Computed values

We ran DFT (PBEsol) on Rh5Co (P2/m) (spins parallel) and found that its volume is 13.1 Å³ per atom. When Ir₄Mg₃Si (I4/mmm, No. 139) is calculated with r2SCAN+SOC, the volume is 14.0 Å³ per atom. We ran PET-MAD-S 1.6 (machine-learned potential) on PbHgZnTe₃ (I4mm, No. 107) (external pressure of 4 GPa) and found that its volume is 27.1 Å³ per atom. When VCo (Pm-3m) (-1.5% uniaxial strain along [111]) is calculated with PET-OMat-S (machine-learned potential), the volume is 12.1 Å³ per atom. When Hg2GeTe4 (I-4) (-2% biaxial strain in the (100) plane) is calculated with HSE06 hybrid DFT, the volume is 32.8 Å³ per atom. When LaMnAl₆ (P4/mmm, No. 123) (spins antiparallel between neighbouring (001) planes) is calculated with r2SCAN meta-GGA, the volume is 19.6 Å³ per atom. When Fe3Pt2Co3 (P-4m2) is calculated with DFT (PBEsol), the volume is 12.1 Å³ per atom. When Cu₂CrSe₄ (Ama2, No. 40) is calculated with rev-vdW-DF2, the volume is 21.3 Å³ per atom. When Ga₄AlBAs₆ (P3m1, No. 156) is calculated with HSE06 hybrid DFT, the volume is 21.3 Å³ per atom. When MoTaS4 (P-6m2) (-0.5% uniaxial strain along [0001]) is calculated with DFT-LDA, the volume is 17.4 Å³ per atom. We ran r2SCAN meta-GGA on Y₂BiC₂ (I4/mmm, No. 139) and found that its volume is 20.7 Å³ per atom. When AgPtAu₆ (I4/mmm, No. 139) (+1.5% isotropic strain within the (110) plane) is calculated with PET-OMat-S (machine-learned potential), the volume is 17.7 Å³ per atom.